First-principles data

Formula & Space group & Method & r2SCAN electron mean free path at room temperature [nm] \\
\hline
Y$_{4}$CS$_{3}$ & I4/mmm & phonons alone in r2SCAN, at 300 K & 6.7 \\
Hg$_{4}$YCs & P6/mmm & phonons alone in r2SCAN, at 300 K & 4.1 \\
Y2Al2I & P63/mmc & phonons alone in r2SCAN, at 300 K & 9.6 \\
SnAlNa & P4/nmm & phonons alone in r2SCAN, at 300 K & 4.9 \\
OsAcN$_{2}$ & P4/mmm & phonons alone in r2SCAN, at 300 K & 16.0 \\
NiLaSi$_{3}$ & I4mm & phonons alone in r2SCAN, at 300 K & 13.6 \\
RhNiCa$_{2}$H$_{5}$ & P4/mmm & phonons alone in r2SCAN, at 300 K & 33.9 \\
MAX-phase AlTi$_{2}$N & - & phonons alone in r2SCAN, at 300 K & 8.3 \\
NaWO3 & Im-3 & phonons alone in r2SCAN, at 300 K & 18.3 \\
B1 TiC & - & phonons alone in r2SCAN, at 300 K & 23.2 \\